Computed values

Formula & Space group & Method & Formation energy per atom [eV atom⁻¹] \\
\hline
TiMo$_2$VTe$_8$ & Pmm2, no. 25 & r²SCAN+rVV10 & -0.39 \\